CpH adsorbed on Si-terminated ZrSi2(021) (axes c < a < b) by r2SCAN+rVV10//rev-vdW-DF2 (remark: the same calculation in rev-vdW-DF2 missed its lab check) => adsorption energy (negative if bound) -1.72 eV, formation energy (against CH4(g) and H2(g)) 5.04 eV